Simulation summary

cubic MgO₆ReSr₂ (space group Fm-3m) by DFT (PBEsol) -> density of states within about 0.2 eV of the Fermi energy 0.395 states/eV per atom, spin polarisation near the Fermi level 58.43 %, maximum spin magnetic moment on a single atom 0.582 μB
NbSSe, two-dimensional (2D) nanosheet by LDA (VWN)+SOC -> density of states within about 0.2 eV of the Fermi energy 0.892 states/eV per atom
tetragonal BaO₃Ti (space group P4mm), (001) in-plane biaxial strain of -3.6% by DFT (PBE) -> cell parameter a 3.852 Å, c 4.710 Å, density ρ 5.540 g cm⁻³, mean nearest-neighbour distance 2.054 Å, shortest O–neighbor distance in the first coordination shell 1.791 Å, d_max from O to its first coordination shell 1.963 Å; vs experiment: unstrained BaO3Ti (P4mm): a = 4.01 Å; unstrained BaO3Ti (perovskite, P4mm): density = 6.02 g/cm³
monoclinic Si₃Sn₂ (space group C2/m) by DFT-LDA -> computed direct band gap 0.226 eV
orthorhombic Ge₂PdPt (space group Pmc2₁) by SevenNet-l3i5 (machine-learned potential) -> softest optical mode frequency at q = 0 (negative if unstable) 46.58 cm-1
2H-Se₂W, (0001) in-plane biaxial strain of +1.5% by GFN1-xTB (tight binding) -> strain energy 5.209 meV atom⁻¹, average in-plane normal stress (+ tensile, − compressive) 2.891 GPa
Ba2WO5 (space group Pnma) by DFT (PBEsol) -> V/N 15.1 Å^3/atom
trigonal InN₃ScY (space group P3m1), (0001) in-plane biaxial strain of +1.5% by DFT (PBE) -> lattice strain Δd/d0 of the (0001) planes -0.775 %